Computed values

1. WCl6 on clean anatase TiO2(101), adsorbed without dissociation, 0.86/nm²: r²SCAN+rVV10 (remark: at best metastable, as a reacted form is lower in r2SCAN+rVV10) sum of the net atomic Bader charges over the adsorbate 0.01 e, adsorption-induced vacuum level shift -0.47 eV
2. CH3NC(CH2)NCH3 adsorbed on Si-terminated IrSi(011) (axes b < a < c): rev-vdW-DF2 Bader net charge Q_ads -1.11 e, adsorbate-induced work function change, one adsorbate per 1.57 nm² -0.53 eV, top harmonic vibrational frequency of the adsorbed species 3059 cm-1
3. Hf(NEtMe)4 adsorbed on α-cristobalite SiO2(101) with 4.9 Si-CH3 per nm², coverage 0.61 per nm², intact: r²SCAN+rVV10 sum of the net atomic Bader charges over the adsorbate 0.01 e, adsorption-induced vacuum level shift -0.01 eV
4. SiCl4 on GaN(10-10) with full NH2 coverage of the top Ga atoms and full H coverage of the top N atoms (one per atom), adsorbed without dissociation, 1.01/nm²: r²SCAN+rVV10 (remark: at best metastable, as a reacted form is lower in r2SCAN+rVV10) sum of the net atomic Bader charges over the adsorbate -0.06 e, adsorption-induced vacuum level shift 2.26 eV
5. Ti(C2H5)Br3(ads) on Al3Ti(110) with Al termination: rev-vdW-DF2 Bader net charge Q_ads -1.62 e, adsorbate-induced work function change, one adsorbate per 1.4 nm² 0.07 eV, top harmonic vibrational frequency of the adsorbed species 3000 cm-1
6. CH2C(O)CHC(CH)O adsorbed on Co(0001): rev-vdW-DF2 Bader net charge Q_ads -1.70 e, adsorbate-induced work function change, one adsorbate per 0.85 nm² -0.51 eV, top harmonic vibrational frequency of the adsorbed species 3037 cm-1
7. cyclo-[CH(SiI2)CHCHCHCH] on Si-terminated TaSi2(10-12): rev-vdW-DF2 (remark: some starts fell apart, so it may be short-lived) Bader net charge Q_ads -1.62 e, adsorbate-induced work function change, one adsorbate per 1.53 nm² -0.28 eV, top harmonic vibrational frequency of the adsorbed species 3126 cm-1
8. Ni(CH3N(CH3)CHCH(CH3)O) adsorbed on Si-terminated NiSi2(111): rev-vdW-DF2 Bader net charge Q_ads -1.43 e, adsorbate-induced work function change, one adsorbate per 1.15 nm² -0.95 eV, top harmonic vibrational frequency of the adsorbed species 3057 cm-1
9. Rh(cyclo[CCHCHCHCH]) adsorbed on Si-terminated MnP-type RhSi(011) (axes b < a < c): rev-vdW-DF2 Bader net charge Q_ads -0.86 e, adsorbate-induced work function change, one adsorbate per 1.58 nm² -0.42 eV, top harmonic vibrational frequency of the adsorbed species 3155 cm-1
10. ring-C5 adsorbed on Ir(111), ring-C5: a ring of bare carbon atoms: rev-vdW-DF2 Bader net charge Q_ads -1.02 e, adsorbate-induced work function change, one adsorbate per 1.03 nm² -0.12 eV, top harmonic vibrational frequency of the adsorbed species 1063 cm-1
11. SiBr(ads) on Mo3Si(110) with Si termination: rev-vdW-DF2 Bader net charge Q_ads -0.21 e, adsorbate-induced work function change, one adsorbate per 1.35 nm² 0.19 eV, top harmonic vibrational frequency of the adsorbed species 491 cm-1
12. CHCHCH* on Al/Rh-terminated RhAl(110): rev-vdW-DF2 Bader net charge Q_ads -1.27 e, adsorbate-induced work function change, one adsorbate per 1.01 nm² -0.42 eV, top harmonic vibrational frequency of the adsorbed species 3011 cm-1